Computed values

bixbyite In2O3 (Ia-3), Rh on In's site, charge +2, spin 1, on the In site with 6 O at a mean 2.18 Å, about Ci symmetry, nucleus: In with 6 O at 2.10 to 2.45 Å, 3.39 Å from the atom with the most spin, mean of 2 alike
functional: DD-PBE0 on HSE06 geometries
CQ(¹¹⁵In): 248 MHz
local spin population from Voronoi analysis: 0.006 electrons